DFT results

## InBAs2 (P-4m2)
revPBE results
remark: doubtful
electronic density of states near the Fermi level (within about 0.2 eV): 0.045 states/eV per atom

## TiMo2B6 (R-3m)
GGA-PBE results
electronic density of states near the Fermi level (within about 0.2 eV): 0.427 states/eV per atom

## tetragonal intermetallic Ni2AlFe (No. 123), +1.5% [001] uniaxial strain
GGA-PBE results
electronic density of states near the Fermi level (within about 0.2 eV): 0.773 states/eV per atom
Fermi velocity averaged over the Fermi surface: 3.192 10⁵ m/s
DOS spin polarization near EF: -51.48 %
maximum site-projected spin moment: 2.761 μB
strain energy: 0.528 meV per atom
uniaxial stress (+ tensile, − compressive): 0.987 GPa

## LiZn (P4/mmm)
r²SCAN results
electronic density of states near the Fermi level (within about 0.2 eV): 0.287 states/eV per atom
Fermi velocity averaged over the Fermi surface: 11.45 10⁵ m/s

## Cu3AsSe4 (I-42m), +0.75% uniaxial strain along [001]
r²SCAN results
electronic density of states near the Fermi level (within about 0.2 eV): 0.286 states/eV per atom

## monoclinic intermetallic Ni3Al4 (No. 12), +1% [001] uniaxial strain, lateral dimensions fixed
GGA-PBE results
electronic density of states near the Fermi level (within about 0.2 eV): 0.505 states/eV per atom
strain energy: 0.641 meV per atom
uniaxial stress (+ tensile, − compressive): 1.584 GPa

## RuNiSi4 (R-3m)
WC results
electronic density of states near the Fermi level (within about 0.2 eV): 0.351 states/eV per atom

## monoclinic cobalt iridium nickel silicide CoIrNi2Si4 (No. 6)
DFT-LDA results
electronic density of states near the Fermi level (within about 0.2 eV): 0.368 states/eV per atom

## h-yttrium orthoferrite (No. 194), ferromagnetic configuration
GGA-PBEsol results
electronic density of states near the Fermi level (within about 0.2 eV): 0.622 states/eV per atom
DOS spin polarization near EF: -2.98 %
maximum site-projected spin moment: 3.352 μB

## orthorhombic ordered In0.25Al0.75Sb (No. 25), constrained to the GaAl3Sb4 lattice
r²SCAN results
electronic density of states near the Fermi level (within about 0.2 eV): 0.587 states/eV per atom

## rhombohedral Ge2Si3C3Sn2 (No. 160), (0001)-plane biaxial strain: +0.8%
GGA-PBE results
electronic density of states near the Fermi level (within about 0.2 eV): 0.109 states/eV per atom
strain energy: 1.502 meV per atom
mean in-plane stress σ∥ (positive = tensile): 1.760 GPa

## tetragonal cupric oxide (CuO) (No. 136)
DFT-LDA results
electronic density of states near the Fermi level (within about 0.2 eV): 0.998 states/eV per atom

## Co2Si (P63/mmc), at 16 GPa
WC results
electronic density of states near the Fermi level (within about 0.2 eV): 0.787 states/eV per atom

## cubic double perovskite strontium chromium rhenium oxide
GGA-PBEsol results
remark: doubtful
electronic density of states near the Fermi level (within about 0.2 eV): 0.233 states/eV per atom
DOS spin polarization near EF: -98.80 %
maximum site-projected spin moment: 2.196 μB

## cubic rhodium dioxide (RhO2) (No. 225)
r²SCAN results
electronic density of states near the Fermi level (within about 0.2 eV): 0.449 states/eV per atom
Fermi velocity averaged over the Fermi surface: 4.645 10⁵ m/s

## theta-dinickel silicide (No. 194)
r²SCAN results
electronic density of states near the Fermi level (within about 0.2 eV): 0.533 states/eV per atom